Computed values

1. silicon, Fe in an interstitial position (Feᵢ), charge 0, spin 1, about Td symmetry, nucleus: Si with 4 Si at 2.34 to 2.36 Å, 4.74 Å from the atom with the most spin, mean of 4 alike: PBEsol on HSE06 geometries ∫(ρ↑ − ρ↓) dV over the atom's Voronoi cell 0.003 electrons